Task: estimate the RPBE result for silicon dangling bond backed by one germanium, one oxygen and one silicon atom near the interface of HfO₂/SiO₂ on Si₀.₇₅Ge₀.₂₅(001) strained to the silicon lattice (0.6 Å into the Si0.75Ge0.25 from interface 1, the upper (001) face of Si0.75Ge0.25 against SiO2, total charge 0, reaction: Si-H + H2O → Si-OH + H2) (remark: one path at one site in one model; the products have a lower arrangement; not checked against measurements).
Answer: relative energy of the final state (zero = neutral passivated site alone + H₂O gas) 0.89 eV